Simulation summary

Sn3Si6C [#44]
functional: AM05
remark: doubtful: it includes the strain energy of another functional's geometry
formation energy from the elements: 0.37 eV per atom

VMo [#129], (2,2) superlattice
functional: DFT (PBEsol)
formation energy from the elements: -0.11 eV per atom

NaSe2F2 [C2/m]
functional: r²SCAN+rVV10
formation energy from the elements: -1.41 eV per atom

niobium(II) sulfide (NbS) [#187]
functional: RPA@r²SCAN
remark: doubtful: it includes the strain energy of another functional's geometry
formation energy from the elements: -1.12 eV per atom